First-principles data

* cubic MgRuIrGe [F-43m, cubic]: GGA-PBEsol bulk elastic modulus 209 GPa
* Tl2LiIrCl6 [I4/m]: r²SCAN bulk elastic modulus 30 GPa